crystal & space group & system & functional & remark & result \\
\hline
PtPdGe2 & Pmn21 & (100) surface, 7.3 Å film & DFT-PBEsol & - & average nearest-neighbor distance ⟨d_NN⟩ 2.461 angstrom; slab thickness d between the centres of the outermost atoms 5.566 angstrom; shortest interatomic distance 2.428 angstrom \\
rock-salt MgS & Fm-3m & (110) surface, 9.2 Å film & PW91 & - & E_vac − E_VBM 4.97 eV \\
In3GaTe2Se2 & Cm & sheet, 2 layers & DFT-HSE06 & doubtful & EA 4.18 eV \\
Ti2Ag & I4/mmm & neutral N interstitial, under +2% of biaxial strain in the (001) plane, 27-atom cell, Ti-rich & PET-MAD-S 1.6 (machine-learned potential) & - & defect formation energy -2.71 eV \\